Computed values

In-Ga-O in the amorphous phase (In:Ga at. ratio 1:5), Ga atom (bonded to 4 O; 3.70 Å from the defect) at an O vacancy holding two H (charge 0; as two H on metals; the missing O was bonded to 1 In and 2 Ga; nearest metals Ga at 1.6 Å, Ga at 2.1 Å, In at 2.4 Å, Ga at 3.2 Å and Ga at 3.6 Å); HSE06 on r2SCAN geometries (remark: such values missed their lab check; a learned potential made the glass); C_Q(⁷¹Ga) 9.3 MHz
amorphous Ga-Zn oxide (Ga:Zn = 5:1), Ga atom (neighbours O at 1.84, 1.89 and 1.90 Å; H at 1.53 Å; nearest metal Zn at 2.83 Å; 1.53 Å from the defect) at an O vacancy holding one H (charge +1; as H on metal; the missing O was bonded to 3 Ga; nearest metals Ga at 1.7 Å, Ga at 2.7 Å, Ga at 2.8 Å, Ga at 3.1 Å and Ga at 3.4 Å); LAK on r2SCAN geometries (remark: such values missed their lab check; a learned potential made the glass); C_Q(⁷¹Ga) -29.4 MHz; electric field gradient asymmetry parameter 0.47
amorphous In-Ga-Zn oxide (In:Ga:Zn = 2:1:2), Ga atom (bonded to 5 O; 3.99 Å from the defect) at interstitial H (charge +1; as a hydroxyl; nearest metals Zn at 2.4 Å, Zn at 2.4 Å, In at 2.5 Å, In at 2.6 Å and Ga at 2.7 Å); LAK on r2SCAN geometries (remark: such values missed their lab check; a learned potential made the glass; the sign means little, as η is near 1); C_Q(⁷¹Ga) -22.3 MHz
Ga-Zn-O in the amorphous phase (Ga:Zn at. ratio 1:1), Ga atom (bonded to 4 O; 3.25 Å from the defect) at an O vacancy (charge 0; the missing O was bonded to 2 Ga and 1 Zn; nearest metals Ga at 1.2 Å, Ga at 1.6 Å, Zn at 2.1 Å, Zn at 2.8 Å and Ga at 3.2 Å); LAK on r2SCAN geometries (remark: such values missed their lab check; a learned potential made the glass); C_Q(⁷¹Ga) 15.4 MHz
amorphous In-Ga-Zn-O (In:Ga:Zn = 2:3:1), Ga atom (bonded to 4 O at 1.84 to 1.90 Å), defect-free, melt-quenched sample 4; r²SCAN (remark: such values missed their lab check; a learned potential made the glass); C_Q(⁷¹Ga) 12.3 MHz; electric field gradient asymmetry parameter 0.35
amorphous In-Ga-Zn oxide (In:Ga:Zn = 3:2:1), Ga atom (bonded to 4 O; to 5 O without the defect; 2.42 Å from the defect) at an O vacancy (charge +2; the missing O was bonded to 3 In and 1 Ga; nearest metals In at 2.3 Å, In at 2.4 Å, Ga at 2.4 Å, In at 2.5 Å and Ga at 3.7 Å); r²SCAN (remark: such values missed their lab check; a learned potential made the glass); C_Q(⁷¹Ga) 17.5 MHz; electric field gradient asymmetry parameter 0.62
Ga2O3 in the amorphous state, Ga atom (bonded to 4 O at 1.84 to 1.87 Å) (the lower in coupling of 2 such), defect-free, melt-quenched sample 5; HSE06 on r2SCAN geometries (remark: such values missed their lab check; a learned potential made the glass); C_Q(⁷¹Ga) -13.7 MHz
amorphous InGaZnO4 (cooled at 270 K/ps), Ga atom (neighbours O at 1.87, 1.87 and 1.87 Å; H at 1.53 Å; nearest metal Zn at 3.02 Å; 1.53 Å from the defect) at an O vacancy with one H 4.6 Å away (charge +1; as H on metal; the missing O was bonded to 1 In and 3 Zn; the metals nearest to the vacant site are Zn at 1.9 Å, Zn at 2.3 Å, In at 2.6 Å, Zn at 2.9 Å and Ga at 3.2 Å); HSE06 on r2SCAN geometries (remark: such values missed their lab check; a learned potential made the glass; includes a lasting rearrangement of the glass); C_Q(⁷¹Ga) -30.0 MHz; electric field gradient asymmetry parameter 0.16
In-Ga-O in the amorphous phase (In:Ga at. ratio 2:1), Ga atom (bonded to 6 O; 3.89 Å from the defect) at interstitial H (charge -1; as H on metal; nearest metals In at 1.9 Å, In at 2.0 Å, In at 2.3 Å, Ga at 3.2 Å and In at 3.3 Å); LAK on r2SCAN geometries (remark: such values missed their lab check; a learned potential made the glass; usually not the lowest form at this charge); C_Q(⁷¹Ga) -22.2 MHz
Ga-Zn-O in the amorphous phase (Ga:Zn at. ratio 2:1), Ga atom (neighbours O at 1.83, 1.83 and 1.86 Å; H at 1.63 Å; nearest metal Zn at 3.07 Å; 1.63 Å from the defect) at interstitial H (charge -1; as H on metal; nearest metals Ga at 1.6 Å, Zn at 1.8 Å, Ga at 3.0 Å, Ga at 3.1 Å and Ga at 3.2 Å); LAK on r2SCAN geometries (remark: such values missed their lab check; a learned potential made the glass; usually not the lowest form at this charge; includes a lasting rearrangement of the glass); C_Q(⁷¹Ga) 10.8 MHz; electric field gradient asymmetry parameter 0.79
amorphous In-Ga-Zn oxide (In:Ga:Zn = 1:3:6), Ga atom (with a share of the trapped electrons; neighbours O at 1.88, 1.90 and 1.90 Å; nearest metal Ga at 2.39 Å; 1.27 Å from the defect) at an O vacancy with one H 3.7 Å away (charge -1; as H on metal; the missing O was bonded to 1 Ga and 3 Zn; the metals nearest to the vacant site are Ga at 1.3 Å, Ga at 1.7 Å, Zn at 2.3 Å, Zn at 3.3 Å and Zn at 3.4 Å); LAK on r2SCAN geometries (remark: such values missed their lab check; a learned potential made the glass; metals trap two of the electrons, and in HSE06 such forms are almost never as stable as charge +1); C_Q(⁷¹Ga) -20.9 MHz; electric field gradient asymmetry parameter 0.49
In-Ga-O in the amorphous phase (In:Ga at. ratio 1:2), Ga atom (bonded to 5 O; 3.33 Å from the defect) at an O vacancy (charge +2; the missing O was bonded to 2 In and 1 Ga; nearest metals In at 2.1 Å, Ga at 2.2 Å, In at 2.5 Å, In at 2.9 Å and In at 3.1 Å); HSE06 on r2SCAN geometries (remark: such values missed their lab check; a learned potential made the glass; includes a lasting rearrangement of the glass); C_Q(⁷¹Ga) 23.0 MHz
amorphous In-Ga-Zn-O (In:Ga:Zn = 1:2:1), Ga atom (bonded to 6 O; 3.44 Å from the defect) at an O vacancy holding two H (charge 0; as two H on metals; the missing O was bonded to 2 Ga and 1 Zn; nearest metals Zn at 1.7 Å, Ga at 1.9 Å, Ga at 2.1 Å, Ga at 3.1 Å and Zn at 3.3 Å); LAK on r2SCAN geometries (remark: such values missed their lab check; a learned potential made the glass); C_Q(⁷¹Ga) -10.3 MHz
amorphous In-Ga-Zn-O (In:Ga:Zn = 1:3:2), Ga atom (bonded to 4 O; 3.52 Å from the defect) at an O vacancy with one H 3.6 Å away (charge -1; as H on metal; the missing O was bonded to 1 Ga and 3 Zn; the metals nearest to the vacant site are Zn at 1.2 Å, Ga at 1.6 Å, Zn at 2.4 Å, Ga at 3.0 Å and Ga at 3.5 Å); LAK on r2SCAN geometries (remark: such values missed their lab check; a learned potential made the glass; metals trap two of the electrons, and in HSE06 such forms are almost never as stable as charge +1); C_Q(⁷¹Ga) 20.6 MHz
amorphous In-Ga-Zn oxide (In:Ga:Zn = 1:1:2), Ga atom (with a share of the trapped electrons; neighbours O at 1.84, 1.90 and 2.03 Å; nearest metal Zn at 2.56 Å; 1.59 Å from the defect) at an O vacancy (charge 0; the missing O was bonded to 2 In, 1 Ga and 1 Zn; nearest metals Ga at 1.6 Å, In at 1.9 Å, Zn at 2.3 Å, In at 2.7 Å and Ga at 3.0 Å); r²SCAN (remark: such values missed their lab check; a learned potential made the glass; includes a lasting rearrangement of the glass); C_Q(⁷¹Ga) 22.6 MHz; electric field gradient asymmetry parameter 0.62
In-Ga-O in the amorphous phase (In:Ga at. ratio 1:1), Ga atom (bonded to 4 O; 2.63 Å from the defect) at an O vacancy with one H 3.2 Å away (charge -1; as H on metal; the missing O was bonded to 1 In and 2 Ga; the metals nearest to the vacant site are In at 1.7 Å, Ga at 1.7 Å, Ga at 2.2 Å, Ga at 2.6 Å and Ga at 3.5 Å); HSE06 on r2SCAN geometries (remark: such values missed their lab check; a learned potential made the glass; metals trap two of the electrons, and in HSE06 such forms are almost never as stable as charge +1; includes a lasting rearrangement of the glass); C_Q(⁷¹Ga) -15.7 MHz
amorphous In-Ga-Zn-O (In:Ga:Zn = 1:1:4), Ga atom (bonded to 5 O; 3.82 Å from the defect) at an O vacancy with one H 3.4 Å away (charge -1; as H on metal; the missing O was bonded to 1 Ga and 2 Zn; the metals nearest to the vacant site are Zn at 1.6 Å, Zn at 1.7 Å, Zn at 2.1 Å, Zn at 2.2 Å and Zn at 3.3 Å); HSE06 on r2SCAN geometries (remark: such values missed their lab check; a learned potential made the glass; it may ionize in a larger cell; metals trap two of the electrons, and in HSE06 such forms are almost never as stable as charge +1; includes a lasting rearrangement of the glass); C_Q(⁷¹Ga) 11.5 MHz
amorphous In-Ga-Zn oxide (In:Ga:Zn = 4:1:1), Ga atom (bonded to 4 O at 1.80 to 1.89 Å), defect-free, quenched sample 6; HSE06 on r2SCAN geometries (remark: such values missed their lab check; a learned potential made the glass); C_Q(⁷¹Ga) 22.7 MHz
amorphous In-Ga-Zn-O (In:Ga:Zn = 1:4:1), Ga atom (bonded to 4 O at 1.83 to 1.88 Å), defect-free, melt-quenched sample 8; r²SCAN (remark: such values missed their lab check; a learned potential made the glass); C_Q(⁷¹Ga) -16.5 MHz; electric field gradient asymmetry parameter 0.28
Ga-Zn-O in the amorphous phase (Ga:Zn at. ratio 1:2), Ga atom (bonded to 4 O at 1.83 to 1.88 Å), defect-free, melt-quenched sample 5; r²SCAN (remark: such values missed their lab check; a learned potential made the glass); C_Q(⁷¹Ga) 15.3 MHz; electric field gradient asymmetry parameter 0.68